TiSi2 (Cmcm, #63), Ti-site vacancy (VTi) | PBEsol + defect scattering theory (remark: not checked against measurements) | orientationally averaged specific residual resistivity (dilute limit): 80.1 μΩ cm per at.%